Simulation summary

heavily doped GaP (F-43m) with 3.12% substitution of P by S ([S] = 7.7×10²⁰ cm⁻³), periodic array of neutral dopants, at the undoped r2SCAN lattice, no spin-orbit coupling
functional: r2SCAN meta-GGA
remark: not checked against measurements; the sampled k-points may miss some valleys
Fermi level relative to the conduction band minimum of the undoped host at the same electron concentration with a jellium background: 0.216 eV

transition state for the gas-phase abstraction reaction SiH₃N(CH₃)₂ + O → SiH₃N(CH₂)(CH₃) + OH, triplet path
functional: ωB97X-D3(BJ)
magnitude of the imaginary vibrational frequency: 222 cm^-1
net charge of the first reactant fragment from Hirshfeld population analysis: 0.12 e
sum of atomic spin populations over the first reactant: 0.33

Ni₂Si (#62), vacancy-mediated migration of germanium, on Ni's site, paired with a vacancy of Ni, axes b < a < c, rich limits set by the pure elements or spontaneous vacancies, ignoring other compounds
functional: optB86b-vdW on r²SCAN geometries
remark: the same calculation in r2SCAN missed its lab check; diffusion in real samples may be far faster
Ni-rich activation energy for diffusion via equilibrium vacancies: 1.96 eV
Si-rich activation energy for diffusion via equilibrium vacancies: 1.16 eV

one Se atom on free-standing monolayer H-phase MoS₂ with a single S → O substitution in the upper S layer
functional: rev-vdW-DF2 on r²SCAN+rVV10 geometries
remark: r2SCAN+rVV10 missed the one such barrier measured; bonds of the sheet break open; new bonds form within the sheet; the atom probably desorbs more easily than it passes; partly strain, at r2SCAN+rVV10's lattice constant
translocation barrier from the upper-side landing site: 6.84 eV
barrier to pass through the sheet from where it lands, from below: 6.84 eV

reactant complex of the gas-phase oxidative addition Cu(acac) + CH3CH2I → Cu(C2H5)(acac)I, singlet; acac: acetylacetonate
functional: r²SCAN-D4//ωB97X-D3(BJ)
remark: not checked against measurements
enthalpy change from the free reactants at 298 K: -109.7 kJ/mol

bilayer of GaSe-type In2SSe (S-In-In-Se from the bottom) sliding from AbbA BaaB to AbbA CbbC stacking, sites lettered from the bottom, anions in capitals
functional: r²SCAN+rVV10
remark: not checked against measurements
magnitude of the electrostatic potential step across a lone GaSe-type In2SSe layer on this lattice: 0.173 V
change in electrostatic potential difference across the slab (vacuum above minus vacuum below): 18.4 mV
switchable out-of-plane polarization P_2D (half the absolute change in dipole per area): 0.082 pC/m
interlayer binding energy (in AbbA BaaB stacking): 14.92 meV/Å²
sliding barrier out of AbbA BaaB stacking: 19.45 meV per unit cell
sliding barrier per area (out of AbbA BaaB stacking): 1.455 meV/Å²

clean GaN(101̄0), O atom (bonded to H and C, and to Ga of the surface; donating an H bond to N) of intact adsorbed iPrOH, coverage 1.01 per nm²
functional: PBEsol ΔSCF on r²SCAN+rVV10 geometries
remark: not checked against measurements; at best metastable, as a reacted form is lower
O 1s CLS relative to the O bonded to H and C in gas-phase isopropanol (iPrOH): -1.00 eV

clean Re(0001), reaction AlMe3 → AlMe2* + Me* (dissociative adsorption), 1.05 nm² cell
functional: RPBE//r²SCAN+rVV10
remark: r2SCAN+rVV10 missed its lab check on barriers
E_a from the adsorbed state: -0.09 eV
transition state energy with respect to the isolated reactants: -0.44 eV
energy barrier of the reverse step: 0.35 eV
ΔE‡_overall, largest rise from any state to a subsequent one: 0.00 eV

amorphous HfO₂/amorphous In₂O₃ heterostructure, In atom (bonded to 5 O at 2.07 to 2.46 Å and 1 S at 2.68 Å; bonded to the added S; 0.9 Å into the amorphous HfO2 from the interface) at an O vacancy with added S (charge +6; 2.2 Å into the amorphous HfO2 from the interface) in a stack
functional: r²SCAN ΔSCF on HSE06 geometries
remark: atoms' shifts narrowly missed their lab check; one small model of the interface; includes a wider rearrangement of the stack; includes this model's interface dipole
ΔBE(In 3d) vs. the interior mean of defect-free amorphous In₂O₃: 0.98 eV

amorphous oxide of Ga and Zn in the atomic ratio 2:1, Zn atom (neighbours O at 1.97, 2.00 and 2.02 Å; H at 1.69 Å; nearest metal Zn at 2.91 Å; 1.69 Å from the defect) at an O vacancy holding one H (charge -1; as H on metal; the missing O was bonded to 2 Ga and 2 Zn; nearest metals Ga at 1.8 Å, Zn at 2.1 Å, Zn at 2.1 Å, Ga at 2.4 Å and Ga at 3.3 Å)
functional: HSE06 on r²SCAN geometries
remark: such values missed their lab check; a learned potential made the glass; metals trap two of the electrons; includes a lasting rearrangement of the glass
⁶⁷Zn quadrupole coupling constant (C_Q): -16.4 MHz
asymmetry parameter η of the electric field gradient tensor: 0.63

interstitial metal atom, W, in organosilicate low-k dielectric (SiCOH) with [CH3]/[Si] = 2/3, charge +1, mean over cells' lowest sites
functional: r2SCAN meta-GGA
remark: the glass is a bond-switching model
net atomic charge of W from Bader analysis: 1.67 e
net spin moment: 2 μB

isolated Bi adatom at the B-type step (triangular microfacet) on Pt(111)
functional: RPBE
remark: the same calculation in r2SCAN+rVV10 missed its lab check on metal adatoms; the program warned about an electronic state
E_ads at the step foot (vs. free atom, negative = bound): -4.088 eV

gaseous Mo(CO)4(NMe3), name: tetracarbonyl(trimethylamine)molybdenum
functional: binary-encounter-Bethe (BEB) theory on G0W0 levels//ωB97X-D3(BJ)
remark: not checked against measurements
total electron-impact ionization cross section at 8 eV: 0.361 Å²
total electron-impact ionization cross section at 10 eV: 1.61 Å²
total electron-impact ionization cross section at 12 eV: 2.82 Å²
total electron-impact ionization cross section at 15 eV: 4.86 Å²
total electron-impact ionization cross section at 20 eV: 10.9 Å²
total electron-impact ionization cross section at 30 eV: 20.0 Å²

CHC* dissociation to C2* + H* over Si-precovered, Si-terminated NbSi₂(101̄2) (11.7 adatoms/nm²), 1.53 nm² cell
functional: optB88-vdW//rev-vdW-DF2
remark: the same calculation in rev-vdW-DF2 missed its lab check on clean surfaces' barriers; the surface itself rearranges; the layer rearranges into a lower form than its reference; the layer has a lower arrangement that the search missed; the barrier may be too high, as the path starts above the reactants' lowest state; a lower path, on which other bonds change too, may exist
activation barrier for the back reaction starting from separately adsorbed products: 1.58 eV

MoOF₄* dissociation to MoOF₃* + F* on NH/Mo(110) with 10.7 NH species/nm², 1.12 nm² cell
functional: r²SCAN+rVV10//rev-vdW-DF2
remark: the same calculation in rev-vdW-DF2 missed its lab check on clean surfaces' barriers; the barrier may be too high, as the path starts above the reactants' lowest state; the layer rearranges into a higher form than its reference, and a lower one may exist
activation energy from the adsorbed reactant: 0.64 eV
E_TS relative to the gas-phase reactant: -2.33 eV
transition-state energy relative to that on the clean surface, both referenced to the gas phase: 1.77 eV

amorphous In-Ga-Zn oxide (In:Ga:Zn = 2:1:3), nearest metal to an H on metal at an O vacancy holding one H (charge +1)
functional: r²SCAN ΔSCF
remark: not checked against measurements; a learned potential made the glass; some sites include a lasting rearrangement of the glass
In 3d ΔBE spread (1σ over the 7 selected sites that are In): 0.26 eV
Zn 2p ΔBE spread (1σ over the 10 selected sites that are Zn): 0.25 eV

amorphous In-Ga-Zn oxide (In:Ga:Zn = 10:1:1), 11 O atoms (those within 4 Å of the defect) at interstitial H (charge -1; as H on metal; nearest metals In at 1.8 Å, Zn at 2.2 Å, In at 2.8 Å, In at 3.2 Å and In at 3.2 Å)
functional: r2SCAN meta-GGA
remark: not checked against measurements; a learned potential made the glass; usually not the lowest form at this charge; includes a lasting rearrangement of the glass; without the cell's charged background, about 0.2 eV higher per unit of positive charge
average initial-state O 1s core-level binding energy shift relative to the same atoms in the defect-free structure: -0.18 eV

W₂C (#162), vacancy-mediated migration of scandium, on W's site, paired with a vacancy of W
functional: optB86b-vdW on r²SCAN geometries
remark: not checked against measurements; activation energies built on it missed their lab check
activation energy for migration within the (001) plane: 3.10 eV
upper-bound activation energy for migration in three dimensions: 3.27 eV
maximum saddle-point energy of the dopant-moving jumps, with the lowest dopant–vacancy pair as zero: 2.31 eV

low-cristobalite SiO₂ (101) facet terminated by single silanols at 4.9/nm², Al atom (bonded to 2 C and Cl, and to O of the surface) of intact adsorbed [AlMe2Cl]2, coverage 0.61 per nm²
functional: PBEsol ΔSCF on r²SCAN+rVV10 geometries
remark: its lab check passed, but had no case like this; partly dissociated, with a bond stretched by over 18%; its calibration, in a metal, may not carry over
Al 2p3/2 binding energy (referenced to the vacuum level of the adsorbate-free surface, calibrated to one measured line): 79.32 eV

the reaction CH3CH2OH* → CH3CH2O* + H* on Ru(0001) precovered with 0.6 cymene per nm², 1.59 nm² cell, cymene: p-cymene
functional: RPBE//rev-vdW-DF2
activation energy from the adsorbed reactant: 0.73 eV
activation barrier for the back reaction starting from separately adsorbed products: 1.19 eV

adsorbed CH₂CH(CH₂)O on Ir(100)
functional: rev-vdW-DF2
adsorbate net charge from Bader charge analysis: -0.60 e
ΔWF on adsorption, 1.19 nm² per adsorbate: -0.56 eV
highest harmonic wavenumber of the adsorbate: 3004 cm^-1

a-SiCN:H with 21 at.% H (modeled as Si₄₆N₃₂C₂₆H₂₈), reaction Si-H + H2 → Si-H + H2 of one molecule with one Si-H bond, at one 1.49 Å bond picked as typical, with the attacked Si bonded to 1 H, 2 N and 1 C, and the leaving H to 1 Si, with the molecule beside it, before it reacts
functional: r²SCAN+rVV10
remark: the glass is a bond-switching model
QTAIM charge of the attacked Si center: 2.90 e
leaving H Bader charge: -0.67 e
Bader charge on the attacking H atom of the molecule: 0.00 e
q_Bader(transferred H): 0.00 e

clean AlN(101̄0) surface, ordered monolayer of the thiol C11H25NS (R-SH → RS* + H*, R = 11-aminoundecyl, H* on a surface anion), 4.32 molecules per nm², 2 per cell
functional: BEEF-vdW on rev-vdW-DF2 geometries
remark: this kind of calculation missed its lab check; such changes were mostly too negative
vacuum level shift ΔE_vac on coating, excluding band bending: -0.45 eV

substrate-free Hf₀.₅Zr₀.₅O₂ film 6 cation layers thick, cut parallel to the (111) plane of the monoclinic P21/c crystal, Hf and Zr in alternate planes, bare, doped with 2 Y for Hf and 1 O vacancy per 49 Å² cell, dopants in the outermost cation layer
functional: one-shot HSE06 on r²SCAN+rVV10 orbitals and geometries
remark: not checked against measurements; the k-mesh can miss a band edge
IP (surface near the dopants): 7.45 eV
energy from the valence band maximum to the vacuum level at the far face: 7.80 eV
electron affinity (EA) at the face closest to the dopants: 2.09 eV
depth of the conduction band minimum below the vacuum level of the far face: 2.44 eV
calculated band gap E_g (counting any surface states): 5.36 eV

heavily doped InSb (F-43m) with 3.12% substitution of In by Sn ([Sn] = 4.5×10²⁰ cm⁻³), periodic array of neutral dopants, at the undoped r2SCAN+rVV10 lattice, no spin-orbit coupling
functional: LAK on r²SCAN geometries
remark: not checked against measurements
electron Fermi energy (E_F − E_c) from the unperturbed host band structure at the same carrier concentration: 0.861 eV
DOS at the Fermi level in the rigid-band approximation (undoped host, same electron density): 2.7e+21 per eV per cm³

near-interface V_Ga at HfO₂/GaN(0001), 1.6 Å into the GaN from interface 2, the N face, (000-1), of GaN against HfO2, at a site bonded to 4 N
functional: HSE06 hybrid DFT
remark: one site in one model; a metastable level; includes a wider rearrangement of the stack; not converged with the cell's size; this method missed its lab check
conduction band minimum of GaN minus the (-2/-3) charge transition level: 1.67 eV
E(-2/-3) − E_V, with E_V of amorphous HfO₂: 2.21 eV
E_C − E_t (-2/-3, a-HfO₂): 3.35 eV

MoSi₂ (#139), (001) cleavage with C occupying interstitial sites on the fracture plane, C11b structure, 2.44 C per nm² or 1 per 4 primitive cells of the plane, neutral cell, cut between atomic planes 1.33 Å apart, with Si outermost on both sides
functional: r2SCAN meta-GGA
traction at a rigid opening displacement of 0.25 Å: 24.3 GPa
traction at a rigid opening displacement of 0.45 Å: 30.0 GPa
traction at a rigid opening displacement of 0.53 Å: 30.4 GPa
traction at a rigid opening displacement of 0.65 Å: 29.6 GPa
traction at a rigid opening displacement of 0.9 Å: 24.6 GPa
traction at a rigid opening displacement of 1.4 Å: 12.0 GPa

heavily doped Si (Fd-3m) with O substituting for 0.781% of the host atoms (3.9×10²⁰ cm⁻³), periodic array of neutral dopants, at the undoped r2SCAN lattice, site symmetry mm2, no spin-orbit coupling
functional: TASK on r²SCAN geometries
remark: not checked against measurements; one dopant per cell can't show mixed charge states
number of free carriers per dopant atom in the host bands: 0.00

GaN (P63mc) at a doping level of 1.2×10²¹ cm⁻³ (2.78% substitution of Ga by Hf), periodic array of neutral dopants, at the undoped r2SCAN lattice
functional: r2SCAN meta-GGA
remark: the same calculation in HSE06 missed its lab check
relative SOC correction to m_opt for the undoped host with rigid bands at the same electron concentration n: 0.0 %

clean Ag(111), band of the umbrella of CH3 bonded to Si (3 modes per cell) at the reacting site after the step SiMe3(NMe2) → SiMe3* + NMe2*, 1.2 nm² cell
functional: r²SCAN+rVV10
remark: such values missed their lab check in r2SCAN+rVV10; the product may have lower forms
intensity-weighted average harmonic wavenumber: 1256 cm^-1
harmonic frequency with H replaced by D: 978 cm^-1

reaction Rh(C2H4)2(Cp)* → Rh(C2H4)2* + (Cp)* on Rh(211) precovered with 7.9 O per nm², 1.78 nm² cell
functional: optB88-vdW//rev-vdW-DF2
remark: the same calculation in rev-vdW-DF2 missed its lab check on clean surfaces' barriers; the layer rearranges into a higher form than its reference, and a lower one may exist; an adsorbate's ring lies on the surface, and has nearly left its metal; an adsorbed state may be short-lived; only an estimate, as no saddle converged
activation energy from the adsorbed reactant: 0.05 eV

aqueous reaction H2O + H16Ge10O (SMILES [OH][Ge]12[GeH2][GeH]3[GeH2][GeH]([GeH2][GeH]([GeH2]3)[GeH2]1)[GeH2]2) → H18Ge10O2 (SMILES [OH][Ge]1([OH])[GeH2][GeH]2[GeH2][GeH]([GeH3])[GeH2][GeH]([GeH2]2)[GeH2]1), undissociated molecules at 1 mol/L in pure water, no explicit solvent
functional: ωB97M-V/C-PCM//B3LYP-D4
remark: checked against only a few measurements
reaction free energy at 25 °C: 26.8 kJ/mol